First-principles data

DFT-PBEsol predicts that InAlSbP (space group Pmm2) has an enthalpy of formation of -0.18 eV per atom.